formula  space group  system  method  remark  result
gas-phase dissociative electron attachment e⁻ + AuMe2 → AuMe⁻ + CH3  -  -  CCSD(T)//ωB97X-D3(BJ)  not checked against measurements  0 K thermochemical threshold energy 0.38 eV
the gas-phase dissociative electron attachment e⁻ + Ga(NEt2) → Ga⁻ + NEt2  -  -  r2SCAN-D4//ωB97X-D3(BJ)  not checked against measurements; an atom's spin-orbit lowering may be too small  0 K thermochemical threshold energy 2.55 eV
gas-phase ion-pair formation e⁻ + GaMe2(SiCl3) → GaMe2⁺ + SiCl3⁻ + e⁻  -  -  r2SCAN-D4//ωB97X-D3(BJ)  not checked against measurements  0 K thermochemical threshold energy 6.22 eV
amorphous In-Zn oxide (In:Zn = 5:1)  -  In atom (neighbours O at 2.04, 2.10, 2.11 and 2.34 Å; H at 1.87 Å; nearest metal In at 3.36 Å; 1.87 Å from the defect) at interstitial H (charge -1; as H on metal; nearest metals In at 1.9 Å, In at 2.0 Å, In at 2.7 Å, In at 2.9 Å and In at 3.4 Å)  HSE06 ΔSCF on r2SCAN geometries  not checked against measurements; a learned potential made the glass; usually not the lowest form at this charge; includes a lasting rearrangement of the glass; without the cell's charged background, about 0.2 eV higher per unit of positive charge  In 3d BE shift vs. mean In BE of the defect-free film -0.33 eV
low-density amorphous structure of InGaZnO₄ at 5.24 grams per cubic centimetre  -  Ga atom (with a share of the trapped electrons; neighbours O at 1.84, 2.00 and 2.08 Å; nearest metal Zn at 2.75 Å; 1.44 Å from the defect) at an O vacancy (charge 0; the missing O was bonded to 1 Ga and 2 Zn; nearest metals Ga at 1.4 Å, Zn at 1.6 Å, Zn at 2.4 Å, Zn at 3.2 Å and In at 3.5 Å)  LAK ΔSCF on r2SCAN geometries  not checked against measurements; a learned potential made the glass  Ga 2p BE shift vs. mean Ga BE of the defect-free film -0.17 eV
amorphous HfO₂ surface with a starting OH density of 6.7 nm⁻², of which 6.7 nm⁻² has been replaced by chlorine  -  removal of one surface atom as HfCl4(g), periodic surface cell, 1.20 nm² in area  HSE06//r2SCAN+rVV10  not checked against measurements; a rebuilt layer, which a real surface needn't reach; an upper bound; one patch of a glass that a learned potential made  minimum removal energy over the sites sampled, any ligands coming from the surface 3.61 eV
3C-silicon carbide  F4̄3m, no. 216  gold substitutional on carbon, q = +3, defect density 1×10²⁰ cm⁻³, without phonon-carrier scattering  PBEsol (partly with r2SCAN force constants) + T-matrix and Boltzmann transport  the same calculation in r2SCAN missed its lab check on dopants that give free carriers; from a small supercell, whose images affect the defect strongly  average phonon-defect relaxation rate 1/τ at 2 THz, mass mismatch only 5.9 ns⁻¹; average phonon-defect relaxation rate 1/τ at 3 THz, mass mismatch only 100 ns⁻¹; average phonon-defect relaxation rate 1/τ at 4 THz, mass mismatch only 820 ns⁻¹; average phonon-defect relaxation rate 1/τ at 6 THz, mass mismatch only 110 ns⁻¹; average phonon-defect relaxation rate 1/τ at 8 THz, mass mismatch only 65 ns⁻¹; average phonon-defect relaxation rate 1/τ at 12 THz, mass mismatch only 95 ns⁻¹
(2×1)-reconstructed Ge(100) surface with each dimer atom capped by a single Br  -  etch step (*Ge)2GeBr2 + HF(g) → (*Ge)GeBr2F + *GeH (HF breaking the Ge-Ge back bond; once the site has reacted with 1 Br2), simulation box with 1.28 nm² in-plane area  RPBE//r2SCAN+rVV10  not checked against measurements; includes the strain of a crowded layer  E_ads = E(surface + reactant) − E(surface) − E(reactant) 0.36 eV; reaction energy ΔE at the best site identified (product minus isolated reactants) 0.74 eV
wurtzite CoO(0001) with 5.7 bridging OH per nm² (a model of cobalt's native oxide)  -  reaction O-H* + Ru(EtCp)2 → O-Ru(EtCp)* + EtCpH (Ru(EtCp)2 = bis(ethylcyclopentadienyl)ruthenium) at a full inhibitor layer of aniline (bound by aniline + OH* → C6H6N* + H2O; 3.6 per nm²), 1.40 nm² cell, gas at 10 Pa  transition-state theory on rev-vdW-DF2//r2SCAN+rVV10  not checked against measurements; a higher saddle may lie on the way; an unconfirmed saddle; other bonds change too; this method nearly closes the oxide's gap; with estimated vibrations  log10(net TOF / s⁻¹) at 150 °C, without competing reactions -29.6; log10(net TOF / s⁻¹) at 250 °C, without competing reactions -24.1; log10(net TOF / s⁻¹) at 350 °C, without competing reactions -20.4
β-ZrF4(100)  -  ligand transfer F* + CCl4 → Cl* + CFCl3, which hands Cl to a top Zr atom (originally bonded to 6 F), 1.54 nm² cell  RPBE//r2SCAN+rVV10  not checked against measurements  E_ads of the reactant prior to reaction (more negative = stronger binding) 0.70 eV; net reaction energy including product desorption, relative to the separated reactants 0.17 eV; ΔE_rxn (separated reactants → adsorbed products, before desorption) 1.28 eV; E_des of the gaseous product -1.11 eV
isolated neutral B–S atom pair  -  minimum-energy electronic state among those found  scalar-relativistic r2SCAN  -  energy of the next electron configuration found above the lowest at 0.07 Å separation 0.03 eV; energy of the next electron configuration found above the lowest at 0.1 Å separation 0.41 eV; energy of the next electron configuration found above the lowest at 0.125 Å separation 0.84 eV; energy of the next electron configuration found above the lowest at 0.2 Å separation 0.48 eV; energy of the next electron configuration found above the lowest at 0.25 Å separation 0.41 eV; energy of the next electron configuration found above the lowest at 0.7 Å separation 0.14 eV
SiHMe3 adsorbed on fluorinated monoclinic ZrO2(-111), with 18.0 F per nm²  -  molecularly adsorbed at 0.75 per nm²  rev-vdW-DF2//r2SCAN+rVV10  not checked against measurements; the surface is metastable, as it has a lower form; a bond of the surface opens  electronic adsorption energy ΔE_ads, exothermic negative -0.69 eV
polar o-Hf₀.₅Zr₀.₅O₂ with 6.25% of the cations replaced by Ce  -  (001) layer under equibiaxial strain of -2%, one Hf₁₅Zr₁₅Ce₂O₆₄ special quasi-random cell, domain-wall-free polarization reversal through the tetragonal phase  r2SCAN+rVV10  -  average volume per cation in the transition-state structure 33.10 Å³; calculated Eg (at the transition state) 2.6 eV
amorphous GaZnO_x (Ga/Zn = 1/1)  -  Ga atom (bonded to 4 O; 2.57 Å from the defect) at an O vacancy holding two H (charge +2; as one H on metal and a hydroxyl; the missing O was bonded to 2 Ga and 1 Zn; nearest metals Ga at 1.7 Å, Ga at 2.1 Å, Zn at 2.2 Å, Zn at 3.3 Å and Zn at 3.5 Å)  HSE06 on r2SCAN geometries  such values missed their lab check; a learned potential made the glass  quadrupole interaction constant C_Q of the ⁷¹Ga nucleus -16.9 MHz
the reaction SiHN(CH3)2* → N(CH3)2* + SiH* on Si-terminated NiSi2(111)  -  -  harmonic transition-state theory on rev-vdW-DF2  this method missed its lab check on barriers  200 °C forward rate constant, log10(k/s⁻¹) 9.1; 300 °C forward rate constant, log10(k/s⁻¹) 9.8; 400 °C forward rate constant, log10(k/s⁻¹) 10.4; log10 of the reverse rate constant in s⁻¹ at 300 °C, per site at unit coverages 8.5
a-SiO₂ (4.1 OH/nm²)  -  MoO2Cl2 adsorbed on a full inhibitor layer of trimethoxy(phenyl)silane (bound by SiPh(OMe)3 + H* → SiC8H11O2* + CH4O; 2.1 per nm²), less one molecule per cell,, 1.45 nm² of surface per supercell  transition-state theory on r2SCAN+rVV10  not checked against measurements; one patch of a glass that a learned potential made; the reference layer relaxed to a lower form; the slab has a lower form; with estimated vibrations  Arrhenius activation energy of molecular desorption at 400 °C 0.94 eV; log10 of the frequency factor for molecular desorption in s⁻¹ at 400 °C 17.7; lg(k_des/s⁻¹), molecular desorption, T = 250 °C 8.6; lg(k_des/s⁻¹), molecular desorption, T = 400 °C 10.6; lg(k_des/s⁻¹), molecular desorption, T = 550 °C 11.9